DFT results

compound	symmetry	case	functional	calculated largest eigenvalue gap in the neighborhood of the Fermi level [eV]	calculated HOMO-LUMO energy gap ΔEHL [eV]
Sr3Al3Ge2SbO14	P321	Na substituting for Sr, 1 in 6	optB88-vdW	3.655	0.000